Computed values

DFT-r2SCAN run on K3Dy2YO6 (space group C2/m) finished: electron band mass = 0.68 mₑ
DFT-r2SCAN run on orthorhombic Rb2Na2SiO4 (space group Pbca) finished: electron band mass = 0.48 mₑ
r²SCAN+rVV10 run on rhombohedral Y2SiBr2 (space group R-3m) finished: electron band mass = 0.33 mₑ
r²SCAN+rVV10 run on tetragonal Rb2SnBr2F4 (space group I4/mmm) finished: electron band mass = 0.51 mₑ
r²SCAN+rVV10 run on Sr4SeS3 (space group Pm-3m) finished: electron band mass = 0.42 mₑ
DFT-r2SCAN run on orthorhombic Ca3Sn2O7 (space group Cmcm) finished: electron band mass = 0.45 mₑ
r²SCAN+rVV10 run on monoclinic AuGaSe2 (space group Cc) finished: electron band mass = 0.29 mₑ
r²SCAN+rVV10 run on monoclinic Ba2GeSe2S2 (space group P2_1/m) finished: electron band mass = 0.64 mₑ
r²SCAN+rVV10 run on C12H8O3S (space group P-1) finished: electron band mass = 2.70 mₑ
r²SCAN+rVV10 run on Rb3K3Te2S4 (space group P-62m) finished: electron band mass = 0.22 mₑ
r²SCAN+rVV10 run on triclinic C19H16N2O (space group P-1) finished: electron band mass = 9.80 mₑ
DFT-r2SCAN run on Ra3Ta2O8 (space group R-3m) finished: electron band mass = 0.39 mₑ
DFT-r2SCAN run on cubic Ba2HfSnO6 (space group Fm-3m) finished: electron band mass = 0.39 mₑ
DFT-r2SCAN run on monoclinic SrAg2MgF6 (space group P2_1/c) finished: electron band mass = 0.52 mₑ
DFT-r2SCAN run on rhombohedral Ba2Be2HfO6 (space group R-3m) finished: electron band mass = 1.40 mₑ
r²SCAN+rVV10 run on monoclinic C12H8Cl2N2 (space group P2_1/c) finished: electron band mass = 8.80 mₑ
r²SCAN+rVV10 run on SrGdAuSe3 (space group Cmcm) finished: electron band mass = 0.75 mₑ
r²SCAN+U+rVV10 run on monoclinic NaPbMnBr5 (space group C2/c) finished: electron band mass = 1.30 mₑ
DFT-r2SCAN run on rhombohedral CePaO4 (space group R-3m) finished: electron band mass = 4.90 mₑ
r²SCAN+rVV10 run on Cs2RbPaSe4 (space group P2/m) finished: electron band mass = 7.20 mₑ
r²SCAN+rVV10 run on Sr3PbTe4 (space group P4/mmm) finished: electron band mass = 0.21 mₑ
r²SCAN+rVV10 run on C12H11ClN4O (space group P-1) finished: electron band mass = 7.50 mₑ
r²SCAN+rVV10 run on KNa3Cl4 (space group Cmmm) finished: electron band mass = 0.43 mₑ
DFT-r2SCAN run on monoclinic NaHP2O6 (space group C2/c) finished: electron band mass = 0.57 mₑ